LiCdPSe4 (space group I-4) by r2SCAN → calculated least direct gap 2.49 eV
Rb3Na5Ti4O12 (rubidium sodium titanium oxide) (space group P2) by r2SCAN+rVV10 → calculated least direct gap 4.02 eV
LiCrSe2 (space group P-3m1) by HSE06 → calculated least direct gap 2.06 eV
Rb3BAs2 (space group C2/c) by HSE06 → calculated least direct gap 2.39 eV
LiI·H2O (space group Pmm2) by HSE06 → calculated least direct gap 4.44 eV
Rb3Mg2H7 (rubidium magnesium hydride) (space group I4/mmm) by r2SCAN+rVV10 → calculated least direct gap 4.14 eV
AgLuTe2 (silver lutetium telluride) (space group P-4n2) by HSE06 → calculated least direct gap 0.94 eV
CuHgAlCl6 (space group C2) by r2SCAN+D4 → calculated least direct gap 2.27 eV
ScAcO3 (space group Imma) by HSE06 → calculated least direct gap 5.72 eV
RbTl2BSe3 (space group P213) by HSE06 → calculated least direct gap 2.45 eV, calculated band gap with spin-orbit coupling 2.04 eV
TiNb2O7 (titanium niobium oxide) (space group Cm) by HSE06 → calculated least direct gap 3.78 eV
stannite Cu2ZnGeS4 by HSE06 → calculated least direct gap 1.71 eV, density 4.32 g/cm³; vs experimental value: band gap = 2.25 eV (stannite, 300 K, direct), density = 4.354 g/cm³ (stannite, 300 K, X-ray)